| formula | space group | case | method | conduction-band effective mass [m₀] |
|---|---|---|---|---|
| Mg3Cd2O5 | I4/mmm | +2.4% biaxial strain in the (100) plane, other dimensions held | DFT (PBE) | 0.22 |